[ωB97X-D3(BJ)] gaseous Ru(allyl)2(cod)⁺, doublet, cation of: bis(allyl)(1,5-cyclooctadiene)ruthenium: Hirshfeld charge of the ruthenium atom = 0.46 e, least positive Hirshfeld charge on one allyl ligand = 0.09 e, most positive Hirshfeld charge on one allyl ligand = 0.10 e, Hirshfeld charge on the 1,5-cyclooctadiene ligand = 0.36 e, net Hirshfeld spin population at the Ru site = 0.65, lowest Hirshfeld spin population on one allyl ligand = 0.07
[ωB97X-D3(BJ)] gaseous Ru(CO)(CNMe)⁺, doublet, cation of: carbonyl(methyl isocyanide)ruthenium: Hirshfeld charge of the ruthenium atom = 0.63 e, Hirshfeld charge of the carbonyl ligand = 0.07 e, Hirshfeld charge on the methyl isocyanide ligand = 0.30 e, net Hirshfeld spin population at the Ru site = 0.99, Hirshfeld spin density on the CO ligand = 0.00, Hirshfeld spin population on the methyl isocyanide ligand = 0.01
[ωB97X-D3(BJ)] gaseous RuBr2(CO)2, name: dibromodicarbonylruthenium: Hirshfeld charge of the ruthenium atom = 0.42 e, charge on each bromine atom by Hirshfeld partitioning = -0.25 e, Hirshfeld charge on each CO ligand = 0.04 e
[ωB97X-D3(BJ)] gaseous Ru(EtCp)(CO)2, name: dicarbonyl(ethylcyclopentadienyl)ruthenium: Hirshfeld charge of the ruthenium atom = 0.24 e, net Hirshfeld charge on the ethylcyclopentadienyl (EtCp) ligand = -0.04 e, Hirshfeld charge on each CO ligand = -0.10 e, net Hirshfeld spin population at the Ru site = 0.71, Hirshfeld spin population on the ethylcyclopentadienyl ligand = 0.13, Hirshfeld α − β electron population per carbonyl ligand = 0.08
[ωB97X-D3(BJ)] gaseous RuOBr3⁻, singlet, anion of: tribromooxoruthenium: Hirshfeld charge of the ruthenium atom = 0.39 e, Hirshfeld charge of the oxygen atom = -0.33 e, charge on each bromine atom by Hirshfeld partitioning = -0.35 e
[ωB97X-D3(BJ)] gaseous Ru(CO)3(NCMe)⁻, doublet, anion of: (acetonitrile)tricarbonylruthenium: Hirshfeld charge of the ruthenium atom = 0.04 e, least positive net Hirshfeld charge on one coordinated CO = -0.35 e, highest net charge on an individual carbonyl ligand from Hirshfeld population analysis = -0.33 e, Hirshfeld charge on the acetonitrile ligand = -0.01 e, net Hirshfeld spin population at the Ru site = 0.41, lowest CO ligand spin population (Hirshfeld) = 0.10
[ωB97X-D3(BJ)] gaseous Ru(C6H6), name: (benzene)ruthenium: Hirshfeld charge of the ruthenium atom = 0.19 e, Hirshfeld charge on the benzene ligand = -0.19 e, net Hirshfeld spin population at the Ru site = 1.89, Hirshfeld spin population on the benzene ligand = 0.11
[ωB97X-D3(BJ)] gaseous Ru(MeCp)H⁺, doublet, cation of: hydrido(methylcyclopentadienyl)ruthenium: Hirshfeld charge of the ruthenium atom = 0.59 e, Hirshfeld partial charge of the methylcyclopentadienyl (MeCp) ligand = 0.47 e, Hirshfeld (stockholder) charge of the terminal H directly attached to the central Ru = -0.06 e, net Hirshfeld spin population at the Ru site = 0.84, Hirshfeld spin population of the methylcyclopentadienyl group = 0.09, integrated spin density on the monoatomic H ligand of the central Ru (Hirshfeld partitioning) = 0.07
[ωB97X-D3(BJ)] gaseous Ru(iPrCp)⁻, triplet, anion of: (isopropylcyclopentadienyl)ruthenium (remark: a ground state's spin is unsure): Hirshfeld charge of the ruthenium atom = -0.35 e, Hirshfeld charge on the isopropylcyclopentadienyl ligand = -0.65 e, net Hirshfeld spin population at the Ru site = 1.75, Hirshfeld spin population on the isopropylcyclopentadienyl ligand = 0.25
[ωB97X-D3(BJ)] gaseous Ru(EtCp)(CO)⁻, triplet, anion of: carbonyl(ethylcyclopentadienyl)ruthenium: Hirshfeld charge of the ruthenium atom = 0.00 e, net Hirshfeld charge on the ethylcyclopentadienyl (EtCp) ligand = -0.57 e, Hirshfeld charge of the carbonyl ligand = -0.43 e, net Hirshfeld spin population at the Ru site = 1.58, Hirshfeld spin population on the ethylcyclopentadienyl ligand = 0.22, Hirshfeld spin density on the CO ligand = 0.19
[ωB97X-D3(BJ)] gaseous Ru(C4H6)⁻, doublet, anion of: (butadiene)ruthenium: Hirshfeld charge of the ruthenium atom = -0.32 e, Hirshfeld charge on the butadiene ligand = -0.68 e, net Hirshfeld spin population at the Ru site = 0.91, Hirshfeld spin population on the butadiene ligand = 0.09
[ωB97X-D3(BJ)] gaseous RuBr2(CO)3⁻, doublet, anion of: dibromotricarbonylruthenium: Hirshfeld charge of the ruthenium atom = 0.21 e, charge on each bromine atom by Hirshfeld partitioning = -0.42 e, least positive net Hirshfeld charge on one coordinated CO = -0.14 e, highest net charge on an individual carbonyl ligand from Hirshfeld population analysis = -0.10 e, net Hirshfeld spin population at the Ru site = 0.63, Hirshfeld spin population on each Br atom = 0.05
[ωB97X-D3(BJ)] gaseous RuBr2(CO)4⁺, doublet, cation of: dibromotetracarbonylruthenium: Hirshfeld charge of the ruthenium atom = 0.32 e, charge on each bromine atom by Hirshfeld partitioning = 0.05 e, least positive net Hirshfeld charge on one coordinated CO = 0.13 e, highest net charge on an individual carbonyl ligand from Hirshfeld population analysis = 0.16 e, net Hirshfeld spin population at the Ru site = 0.01, Hirshfeld spin population on each Br atom = 0.49
[ωB97X-D3(BJ)] gaseous RuCp(SiH3)(CO)2⁻, doublet, anion of: dicarbonyl(cyclopentadienyl)(silyl)ruthenium: Hirshfeld charge of the ruthenium atom = 0.23 e, q_Hirshfeld(Cp) = -0.42 e, Hirshfeld charge on SiH3 = -0.27 e, least positive net Hirshfeld charge on one coordinated CO = -0.29 e, highest net charge on an individual carbonyl ligand from Hirshfeld population analysis = -0.24 e, net Hirshfeld spin population at the Ru site = 0.40
[ωB97X-D3(BJ)] gaseous RuF3Cl⁺, doublet, cation of: chlorotrifluororuthenium (remark: a ground state's spin is unsure): Hirshfeld charge of the ruthenium atom = 1.07 e, algebraically smallest Hirshfeld charge of an individual fluorine atom = -0.09 e, most positive Hirshfeld charge on a single F atom = -0.07 e, Hirshfeld charge of the chlorine atom = 0.17 e, net Hirshfeld spin population at the Ru site = 0.62, lowest Hirshfeld spin population on a single F atom = 0.04
[ωB97X-D3(BJ)] gaseous RuF2Cl2⁺, doublet, cation of: dichlorodifluororuthenium: Hirshfeld charge of the ruthenium atom = 0.93 e, charge on each fluorine atom by Hirshfeld partitioning = -0.09 e, charge on each chlorine atom by Hirshfeld partitioning = 0.13 e, net Hirshfeld spin population at the Ru site = 0.62, Hirshfeld spin population on each F atom = 0.07, Hirshfeld spin population on each Cl atom = 0.12
[ωB97X-D3(BJ)] gaseous RuOCl3⁻, singlet, anion of: trichlorooxoruthenium: Hirshfeld charge of the ruthenium atom = 0.45 e, Hirshfeld charge of the oxygen atom = -0.34 e, charge on each chlorine atom by Hirshfeld partitioning = -0.37 e
[ωB97X-D3(BJ)] gaseous RuCpMe(CO)⁺, doublet, cation of: carbonyl(cyclopentadienyl)(methyl)ruthenium: Hirshfeld charge of the ruthenium atom = 0.53 e, q_Hirshfeld(Cp) = 0.36 e, q_Hirshfeld(CH₃) = 0.01 e, Hirshfeld charge of the carbonyl ligand = 0.10 e, net Hirshfeld spin population at the Ru site = 0.77, cyclopentadienyl ligand spin population from Hirshfeld analysis = 0.11
[ωB97X-D3(BJ)] gaseous Ru(chd)(CO), name: carbonyl(1,3-cyclohexadiene)ruthenium: Hirshfeld charge of the ruthenium atom = 0.31 e, Hirshfeld charge on the 1,3-cyclohexadiene ligand = -0.16 e, Hirshfeld charge of the carbonyl ligand = -0.15 e
[ωB97X-D3(BJ)] gaseous Ru(NH2)3⁺, singlet, cation of: triamidoruthenium (remark: a ground state's spin is unsure): Hirshfeld charge of the ruthenium atom = 0.71 e, lowest Hirshfeld charge on a single amido ligand = 0.08 e, most positive Hirshfeld (stockholder) charge on any NH₂ ligand = 0.13 e
[ωB97X-D3(BJ)] gaseous RuOF2, name: difluorooxoruthenium: Hirshfeld charge of the ruthenium atom = 0.74 e, Hirshfeld charge of the oxygen atom = -0.20 e, charge on each fluorine atom by Hirshfeld partitioning = -0.27 e
[ωB97X-D3(BJ)] gaseous Ru(allyl)I(CO)3⁻, doublet, rearranged, anion of: (allyl)tricarbonyliodoruthenium: Hirshfeld charge of the ruthenium atom = 0.23 e, Hirshfeld charge of the iodine atom = -0.40 e, net Hirshfeld spin population at the Ru site = 0.56, net Hirshfeld spin population at the I site = 0.07
[ωB97X-D3(BJ)] gaseous RuOCl2⁻, doublet, anion of: dichlorooxoruthenium: Hirshfeld charge of the ruthenium atom = 0.22 e, Hirshfeld charge of the oxygen atom = -0.39 e, charge on each chlorine atom by Hirshfeld partitioning = -0.42 e, net Hirshfeld spin population at the Ru site = 0.72, net Hirshfeld spin population at the O site = 0.23, Hirshfeld spin population on each Cl atom = 0.03
[ωB97X-D3(BJ)] gaseous Ru(allyl)(CO)3, name: (allyl)tricarbonylruthenium: Hirshfeld charge of the ruthenium atom = 0.27 e, total Hirshfeld charge of the allyl fragment = -0.10 e, Hirshfeld charge on each CO ligand = -0.04 e, net Hirshfeld spin population at the Ru site = 0.63, Hirshfeld spin population on the allyl ligand = 0.11, Hirshfeld α − β electron population per carbonyl ligand = 0.07